Simulation summary

Formula; Symmetry; Case; Method; Film n at 234 nm; Film extinction coefficient at 234 nm
Li1 Mn1 O4 V1; Cmcm, orthorhombic; gap: HSE06, wavelength: 234, period: 94, width: 28, height: 142; r2SCAN+U with the gap of HSE06, with independent particles; 2.58; 0.99